DFT results

We ran PBEsol+SOC on the (101) surface of rutile VO2 (P42/mnm) (4.8 Å film) (remark: doubtful: it includes the strain energy of another functional's geometry) and found that its surface energy is 0.95 J/m2. When platinum disulphide (001) (Fd$\bar{3}$m) (12.5-Å-thick slab) is calculated with r2SCAN, the surface energy is 0.93 J/m2. When Ba$_{2}$P (110) (Fd$\bar{3}$m) (11.6-Å-thick slab) is calculated with HISS (remark: doubtful: it includes the strain energy of another functional's geometry), the surface energy is 0.50 J/m2. When CrIr$_{2}$Rh (100) (I$\bar{4}$m2) (3.8-Å-thick slab) is calculated with MACE-MPA-0 (machine-learned potential), the surface energy is 2.34 J/m2. When N$_{2}$ScZr (110) (P4/mmm) (11.3-Å-thick slab) is calculated with PBEsol, the surface energy is 1.59 J/m2. We ran LDA on potassium nitrite (010) (P2$_{1}$/c) (4.8-Å-thick slab) (remark: doubtful: it includes the strain energy of another functional's geometry) and found that its surface energy is 0.26 J/m2. When AsCdSbSn (010) (Cc) (9.0-Å-thick slab) is calculated with HSEsol (remark: doubtful: it includes the strain energy of another functional's geometry), the surface energy is 0.52 J/m2. We ran HSE06 on AuCd-type MoPt (110) (5.8-Å-thick slab) (remark: doubtful: it includes the strain energy of another functional's geometry) and found that its surface energy is 3.06 J/m2.